Calculations on a (11-20)-oriented rhombohedral TiTa3C3 surface [R3m, no. 160] (6.1 Å film) with LDA yield a ⟨dNN⟩ of 2.036 Å, a film thickness measured between the outermost atomic centers of 4.582 Å and a minimum atomic pair distance r_min of 1.998 Å.